Compound & System & Theory & Remark & Electron affinity [eV] \\
\hline
SnSe (tin selenide) & 2D form & DFT-LDA & - & 3.7 \\
CrCl3 (chromium(III) chloride) & 2D form & revPBE & - & 4.8 \\
InTe (indium monotelluride) & 2D form & LAK & - & 3.9 \\
BiSc2SbSe4Te2 & 2D form, -1% biaxial strain in its plane & WC & doubtful & 3.1 \\
ordered Cd0.5Hg0.5I2 & 2D form & SCAN & - & 4.9 \\
ordered W0.5Mo0.5Se2 & 2D form, +1% biaxial strain in its plane & GGA-PBEsol & - & 3.8 \\
SnSb2Te4 & 2D form & revPBE & - & 4.1 \\
BiSbS3 & 2D form, -1.5% uniaxial strain in its plane, at right angles to a shortest lattice vector & DFT-LDA & doubtful & 5.2 \\
TiHfS2Se2 & 2D form, +6% biaxial strain in its plane & GGA-PBEsol & doubtful & 5.6 \\
Ge2BiSb3Te8 & 2D form, +1.5% biaxial strain in its plane & PBE0@PBE & doubtful & 4.0 \\
GeSe (germanium selenide) & 2D form, +3% biaxial strain in its plane & RPBE & - & 3.4 \\
InTeI & 2D form, +3% uniaxial strain along a shortest lattice vector & PW91 & - & 4.4 \\
ordered W0.5Mo0.5S2 & 2D form & rSCAN & - & 4.1 \\
PtTe2 (platinum ditelluride) & 2D form & GGA-PBEsol & - & 4.1 \\
MoS2 (molybdenum disulfide) & 2D form, +1.6% uniaxial strain in its plane, at right angles to a shortest lattice vector & HSE & - & 4.3 \\
TlGaS2 & sheet, +2% biaxial strain in its plane & GGA-PBEsol & doubtful & 5.5 \\